monoclinic HfO2 (P21/c), C on O's site next to Ca on Hf's site, charge 0, spin 1, on the O site with 3 Hf at a mean 2.08 Å, about C1 symmetry, nucleus: Hf with 6 O at 2.10 to 2.17 Å and 1 C at 2.34 Å, 2.34 Å from the atom with the most spin; PBEsol on HSE06 geometries (remark: the isotropic part lacks core polarization); Hf-177 isotropic HFCC: 51.6 MHz; dipolar ¹⁷⁷Hf hyperfine coupling constant T (A∥ = a$_{iso}$ + 2T): 5.21 MHz